Within PBEsol, YScInN<sub>3</sub> (space group P-3m1, trigonal) is found to have a calculated widest band gap in the vicinity of the Fermi level of 1.004 eV and a calculated E<sub>LUMO</sub> − E<sub>HOMO</sub> of 1.004 eV.